First-principles data

With transition-state theory on optB88-vdW//r2SCAN+rVV10, we obtain for the reaction [C11H19O2]* + HfCp(NMe2)3 → NMe2* + [C11H19O2]Hf(C5H5)(NMe2)2 (HfCp(NMe2)3 = (cyclopentadienyl)tris(dimethylamido)hafnium) at a full inhibitor layer of 2,2,6,6-tetramethyl-3,5-heptanedione (enol) (bound by Hthd + NH2* → C11H19O2* + NH3; 1.7 per nm²), less one molecule per cell, on amorphous Si3N4 film surface with NH2 and NH site densities of 4.3 and 4.3 nm⁻², respectively (1.16 nm² cell, gas at 10 Pa) (remark: not checked against measurements; from a constrained structure, not a true saddle; its edge-sharing tetrahedra may be unusually reactive; one patch of a glass that a learned potential made; the final products' energy is unknown; the reference layer relaxed to a lower form; the slab has a lower form; with estimated vibrations) a log10(net TOF / s⁻¹) at 150 °C, without competing reactions of -54.3, a log10(net TOF / s⁻¹) at 250 °C, without competing reactions of -44.8 and a log10(net TOF / s⁻¹) at 350 °C, without competing reactions of -38.4.

With transition-state theory on optB88-vdW//r2SCAN+rVV10, we obtain for the reaction Hf(MeCp)2Me(OMe) → Hf(MeCp)2(OMe)* + Me* (Hf(MeCp)2Me(OMe) = methoxo(methyl)bis(methylcyclopentadienyl)hafnium) at a full inhibitor layer of butylphosphonic acid (bound by BuPO3H2 → PC4H10O3* + ½ H2; 5.4 per nm²) on clean W(110) surface (1.48 nm² cell, gas at 10 Pa) (remark: not checked against measurements; a surface atom is drawn up, over an unknown barrier; from a constrained structure, not a true saddle; its electronic state is in doubt; the final products' energy is unknown; the inhibitors move aside, over an unknown barrier; with estimated vibrations) a log10(net TOF / s⁻¹) at 150 °C, without competing reactions of -134.3, a log10(net TOF / s⁻¹) at 250 °C, without competing reactions of -109.6 and a log10(net TOF / s⁻¹) at 350 °C, without competing reactions of -92.9.

Calculations on the reaction O-[C5H13O2Si]* + HfCp(NMe2)3 → O-Hf(C5H5)(NMe2)2* + [C5H13O2Si]NMe2 (HfCp(NMe2)3 = (cyclopentadienyl)tris(dimethylamido)hafnium) at a full inhibitor layer of trimethoxy(propyl)silane (bound by Si(nPr)(OMe)3 + H* → SiC5H13O2* + CH4O; 2.8 per nm²) on amorphous SiO2 surface bearing 4.1 OH groups per nm² (1.45 nm² cell, gas at 10 Pa) with transition-state theory on rev-vdW-DF2//r2SCAN+rVV10 (remark: not checked against measurements; from a constrained structure, not a true saddle; one patch of a glass that a learned potential made; the final products' energy is unknown; the slab has a lower form; with estimated vibrations) yield a log10(net TOF / s⁻¹) at 150 °C, without competing reactions of -53.7, a log10(net TOF / s⁻¹) at 250 °C, without competing reactions of -44.4 and a log10(net TOF / s⁻¹) at 350 °C, without competing reactions of -38.1.

With transition-state theory on optB88-vdW//r2SCAN+rVV10, we obtain for the reaction [C4H9S]* + AlMe3 → Me* + [C4H9S]AlMe2 (AlMe3 = trimethylaluminium) at a full inhibitor layer of butanethiol (bound by BuSH → C4H9S* + ½ H2; 5.7 per nm²) on clean Ru(0001) surface (1.57 nm² cell, gas at 10 Pa) (remark: not checked against measurements; from a constrained structure, not a true saddle; the top may be a constrained point on the way into the layer; with estimated vibrations) a log10(net TOF / s⁻¹) at 150 °C, without competing reactions of -20.0, a log10(net TOF / s⁻¹) at 250 °C, without competing reactions of -16.1 and a log10(net TOF / s⁻¹) at 350 °C, without competing reactions of -13.4.

Calculations on the reaction C3H7Cl2Si* + H2 → C3H8Cl2Si + H* at a full inhibitor layer of trichloro(propyl)silane (bound by Si(nPr)Cl3 + H* → SiC3H7Cl2* + HCl; 2.7 per nm²) on amorphous Al2O3 surface bearing 7.2 OH groups per nm² (1.11 nm² cell, gas at 10 Pa) with transition-state theory on HSE06-D3(BJ)//r2SCAN+rVV10 (remark: r2SCAN+rVV10 missed its lab check on layers' densities and losses; a higher saddle may lie on the way; one patch of a glass that a learned potential made; other bonds change too; the loss may only thin the layer; the slab has a lower form) yield a log10(net TOF / s⁻¹) at 150 °C, without competing reactions of -21.2, a log10(net TOF / s⁻¹) at 250 °C, without competing reactions of -16.7, a log10(net TOF / s⁻¹) at 350 °C, without competing reactions of -13.6 and a log10(net TOF / s⁻¹) at 450 °C, without competing reactions of -11.4.

With transition-state theory on r2SCAN+rVV10, we obtain for the reaction MoOCl4 → MoOCl3* + Cl* at a full inhibitor layer of butanethiol (bound by BuSH → C4H9S* + ½ H2; 5.6 per nm²), less one molecule per cell, on pristine TiN(100) (1.78 nm² cell, gas at 10 Pa) (remark: not checked against measurements; from a constrained structure, not a true saddle; other bonds change too; the adsorbed precursor is ionized, so this holds only at about one per cell; the inhibitors move aside, over an unknown barrier; the product can fall back, so it assumes a further step that takes 1 s; the reference layer relaxed to a lower form; the top may be a constrained point on the way into the layer; with estimated vibrations) a log10(net TOF / s⁻¹) at 250 °C, without competing reactions of 4.1, a log10(net TOF / s⁻¹) at 400 °C, without competing reactions of 0.5 and a log10(net TOF / s⁻¹) at 550 °C, without competing reactions of -2.2.

Calculations on the reaction [C4H9S]* + Hf(NEtMe)4 → NEtMe* + [C4H9S]Hf(NEtMe)3* (Hf(NEtMe)4 = tetrakis(ethylmethylamido)hafnium) at a full inhibitor layer of butanethiol (bound by BuSH → C4H9S* + ½ H2; 6.1 per nm²), less one molecule per cell, on clean Cu(111) surface (1.48 nm² cell, gas at 10 Pa) with transition-state theory on optB88-vdW//r2SCAN+rVV10 (remark: not checked against measurements; a higher saddle may lie on the way; a product has no bond to the surface, and might desorb; a surface atom is drawn up, over an unknown barrier; an inhibitor lifts off the surface, over an unknown barrier; an unconfirmed saddle; the product can fall back, so it assumes a further step that takes 1 s; the separated products may be too high; with estimated vibrations) yield a log10(net TOF / s⁻¹) at 150 °C, without competing reactions of -27.5, a log10(net TOF / s⁻¹) at 250 °C, without competing reactions of -25.4 and a log10(net TOF / s⁻¹) at 350 °C, without competing reactions of -24.0.

Calculations on the reaction O-[C5H13O2Si]* + HfCp2Me2 → O-Hf(C5H5)2Me* + [C5H13O2Si]Me* (HfCp2Me2 = bis(cyclopentadienyl)dimethylhafnium) at a full inhibitor layer of trimethoxy(propyl)silane (bound by Si(nPr)(OMe)3 + H* → SiC5H13O2* + CH4O; 2.5 per nm²), less one molecule per cell, on amorphous HfO2 surface bearing 6.7 OH groups per nm² (1.19 nm² cell, gas at 10 Pa) with transition-state theory on optB88-vdW//r2SCAN+rVV10 (remark: not checked against measurements; an unconfirmed saddle; one patch of a glass that a learned potential made; the product can fall back, so it assumes a further step that takes 1 s; with estimated vibrations) yield a log10(net TOF / s⁻¹) at 150 °C, without competing reactions of -16.1, a log10(net TOF / s⁻¹) at 250 °C, without competing reactions of -13.2 and a log10(net TOF / s⁻¹) at 350 °C, without competing reactions of -11.6.